Formula & Symmetry & Method & Interband ε_2 at 3 eV & Interband ε_2 at 5 eV \\
\hline
BaRu2B2 & I4/mmm, no. 139 & DFT (r2SCAN) & 8.5 & 8.1 \\
Ca2YCu4Ge4 & Immm & DFT (r2SCAN) & 13 & 7.6 \\